DFT results

compound	system	functional	remark	result
hydroxylated m-ZrO₂(1̄11) slab with 4.5 bridge-bonded OH per nm² of surface	O atom (in C9H17N2O3Zr; bonded to 2 O) of the adsorbed product of the step O-Zr(C5H5)(NMe2)2* + O3 → O-Zr(C5H5)(NMe2)(NMeCH2-OOOH)* (earlier: ZrCp(NMe2)3 binds at O-H and loses NMe2 as HNMe2), areal coverage of 0.75 per square nanometer	r2SCAN ΔSCF on r2SCAN+rVV10 geometries	its lab check passed, but had no case like this; the product may have lower forms; less sure, as electrons probably drifted into a level that the hole pulls down	binding energy Eb of the oxygen 1s level with respect to the vacuum level of the surface without adsorbates (calibrated to one measured line) 539.30 eV; O 1s binding energy shift relative to the substrate peak 4.64 eV; relaxation contribution to the O 1s chemical shift with respect to the substrate peak 0.43 eV
OH-covered β-Ga₂O₃(010) (terminal hydroxyl density 5.8 nm⁻², bridging hydroxyl density 5.8 nm⁻²)	surface O atom (bonded to 2 Ga, and to Ga of the adsorbate; 1.7 Å below the adsorbate-free surface's top heavy atom) beside the adsorbed product of the step O-GaEt2* + O3 → O-GaEt(CH2CH2-OOOH)* (earlier: GaEt3 binds at O-H and loses Et as C2H6), areal coverage of 0.73 per square nanometer	PBEsol ΔSCF on r2SCAN+rVV10 geometries	its lab check passed, but had no case like this; the product may have lower forms	binding energy Eb of the oxygen 1s level with respect to the vacuum level of the surface without adsorbates (calibrated to one measured line) 535.90 eV; O 1s binding energy shift relative to the substrate peak 0.13 eV
hydroxylated wurtzite ZnO(101̄0) (OH_t 3.0 nm⁻², OH_br 3.0 nm⁻², H₂O 3.0 nm⁻²)	surface O atom (bonded to H and Zn, and to Hf of the adsorbate; donating an H bond to O; 0.1 Å below the adsorbate-free surface's top heavy atom) beside the adsorbed product of the step O-H* + Hf(NMe2)4 → O-Hf(NMe2)3* + HNMe2, areal coverage of 0.75 per square nanometer	HSE06 ΔSCF on r2SCAN+rVV10 geometries	its lab check passed, but had no case like this; the product may have lower forms	binding energy Eb of the oxygen 1s level with respect to the vacuum level of the surface without adsorbates (calibrated to one measured line) 535.52 eV; O 1s binding energy shift relative to the substrate peak 0.57 eV
clean InP(110) surface	O atom (in O3Ru; bonded to Ru, and to In of the surface) of reacted RuO4 (split into O3Ru (on In and P) and O (on In and P)), areal coverage of 0.68 per square nanometer	PBEsol ΔSCF on r2SCAN+rVV10 geometries	its lab check passed, but had no case like this; other products may be lower; less sure, as electrons probably drifted into a level that the hole pulls down	binding energy Eb of the oxygen 1s level with respect to the vacuum level of the surface without adsorbates (calibrated to one measured line) 535.29 eV
SiO₂(101) (α-cristobalite, single SiOH: 4.9 nm⁻²)	surface O atom (bonded to Si, and to Zr of the adsorbate; 0.4 Å below the adsorbate-free surface's top heavy atom) beside the adsorbed product of the step O-Zr(NMe2)3* + H → O-Zr(NMe2)2(NMeCH2)* + H2 (earlier: Zr(NMe2)4 binds at O-H and loses NMe2 as HNMe2), areal coverage of 0.61 per square nanometer	r2SCAN ΔSCF on r2SCAN+rVV10 geometries	its lab check passed, but had no case like this; the product may have lower forms	binding energy Eb of the oxygen 1s level with respect to the vacuum level of the surface without adsorbates (calibrated to one measured line) 536.15 eV; O 1s binding energy shift relative to the substrate peak -1.82 eV; initial-state term of ΔEB(O 1s) relative to the substrate line -1.01 eV; relaxation contribution to the O 1s chemical shift with respect to the substrate peak -0.81 eV
clean In₀.₅Ga₀.₅As(110) surface	O atom (bonded to Mo) of intact adsorbed MoO2Cl2, areal coverage of 0.69 per square nanometer	PBEsol ΔSCF on r2SCAN+rVV10 geometries	its lab check passed, but had no case like this; the alloy is an ordered stand-in; less sure, as electrons probably drifted into a level that the hole pulls down	binding energy Eb of the oxygen 1s level with respect to the vacuum level of the surface without adsorbates (calibrated to one measured line) 535.71 eV
bare α-Al₂O₃ (0001) substrate	surface O atom (bonded to 3 Al, and to Sn of the adsorbate; 0.1 Å below the adsorbate-free surface's top heavy atom; one of 2 alike) beside intact adsorbed SnCl4, areal coverage of 0.73 per square nanometer	PBEsol ΔSCF on r2SCAN+rVV10 geometries	its lab check passed, but had no case like this; partly dissociated, with a bond stretched by over 18%; at best metastable, as a reacted form is lower	binding energy Eb of the oxygen 1s level with respect to the vacuum level of the surface without adsorbates (calibrated to one measured line) 536.20 eV; O 1s binding energy shift relative to the substrate peak 0.74 eV
amorphous Si3N4 with 4.3 F and 4.3 NH per nm²	O atom (in CO; bonded to C) of reacted CO (inserted into a surface Si-N bond), coverage 0.86 per nm²	HSE06 ΔSCF on r2SCAN+rVV10 geometries	its lab check passed, but had no case like this; one small patch, and a learned potential made the glass; the surface is metastable, as it has a lower form; other products may be lower	binding energy Eb of the oxygen 1s level with respect to the vacuum level of the surface without adsorbates (calibrated to one measured line) 535.90 eV
a-HfO₂ functionalized with OH at 6.7 groups/nm²	surface O atom (bonded to 2 H and Hf; donating 2 H bonds to O; 2.9 Å below the adsorbate-free surface's top heavy atom) beside reacted BuPO3H2 (split into C4H10O3P (on Hf) and H (on O)), areal coverage of 0.42 per square nanometer	PBEsol ΔSCF on r2SCAN+rVV10 geometries	its lab check passed, but had no case like this; one small patch, and a learned potential made the glass; other products may be lower	binding energy Eb of the oxygen 1s level with respect to the vacuum level of the surface without adsorbates (calibrated to one measured line) 536.80 eV; O 1s binding energy shift relative to the substrate peak 2.29 eV
Ir(111) with a quarter monolayer of O adsorbed at fcc hollows in a (2×2) pattern	surface O atom (bonded to Ir, and to C of the adsorbate; 0.9 Å above the adsorbate-free surface's top heavy atom) beside intact adsorbed CF3, areal coverage of 0.98 per square nanometer	PBEsol ΔSCF on r2SCAN+rVV10 geometries	its lab check passed, but had no case like this; a bond of the surface opens	O 1s core-level binding energy (CLBE, Fermi-level reference, aligned to one measured peak) 531.13 eV
clean anatase TiO₂(101)	surface O atom (bonded to 2 Ti, and to Si of the adsorbate; 0.2 Å above the adsorbate-free surface's top heavy atom) beside reacted SiHCl3 (split into Cl2HSi (on O and Ti) and Cl (on Ti)), areal coverage of 0.86 per square nanometer	HSE06 ΔSCF on r2SCAN+rVV10 geometries	its lab check passed, but had no case like this; other products may be lower	binding energy Eb of the oxygen 1s level with respect to the vacuum level of the surface without adsorbates (calibrated to one measured line) 536.91 eV; O 1s binding energy shift relative to the substrate peak 1.27 eV
hydroxylated rutile SnO₂(110) with terminal OH groups at 4.7 per nm² and bridging OH groups at 4.7 per nm²	surface O atom (bonded to 2 Sn, and to Zn of the adsorbate; 0.7 Å below the adsorbate-free surface's top heavy atom) beside the adsorbed product of the step O-H* + ZnEt2 → O-ZnEt* + C2H6, areal coverage of 0.78 per square nanometer	HSE06 ΔSCF on r2SCAN+rVV10 geometries	its lab check passed, but had no case like this; the product may have lower forms	binding energy Eb of the oxygen 1s level with respect to the vacuum level of the surface without adsorbates (calibrated to one measured line) 535.77 eV; O 1s binding energy shift relative to the substrate peak -0.26 eV
Ru(0001), with a quarter layer of O in hcp hollows (2×2)	surface O atom (bonded to 3 Ru, and to Hf of the adsorbate; 0.3 Å above the adsorbate-free surface's top heavy atom) beside reacted Hf(MeCp)2Me(OMe) (split into C13H17HfO (on O) and CH3 (on Ru)), coverage 0.57 per nm²	PBEsol ΔSCF on r2SCAN+rVV10 geometries	its lab check passed, but had no case like this; other products may be lower	O 1s core-level binding energy (CLBE, Fermi-level reference, aligned to one measured peak) 530.77 eV